| Compound | Case | Functional | Remark | Desorption energy of the gaseous product [eV] |
|---|---|---|---|---|
| SiO2(101) (α-cristobalite, 4.9 F/nm²) | etch step (*O)SiF3 + ClF3(g) → *OClF2 + SiF4(g) (ClF3 breaking the last Si-O back bond; once the site has reacted with 2 HF), simulation cell of 1.63 nm² | RPBE//r2SCAN+rVV10 | not checked against measurements; a better way to the gas may need less; other bonds change too | -0.24 |